{"compound": "reactant complex of the gas-phase protolysis Ni(Me-amd)2 + HCOOH → Ni(Me-amd)(HCOO) + HMe-amd", "system": "singlet; HMe-amd: N,N'-dimethylacetamidine, Me-amd: N,N'-dimethylacetamidinate", "method": "ωB97X-D3(BJ)", "scissile Ni–N bond distance [angstrom]": 1.93, "Ni–N Mayer BO (bond cleaved in the reaction)": 1.07, "scissile H–O bond distance [angstrom]": 1.02, "H–O Mayer BO (bond cleaved in the reaction)": 0.89, "r(Ni–O) for the bond made in the reaction [angstrom]": 3.00, "Mayer bond order of the new Ni–O bond made by the reaction": 0.00}